Simulation summary

RPBE gives an isolated sheet of GeTe (germanium monotelluride) a conduction-band effective mass of 0.10 m₀.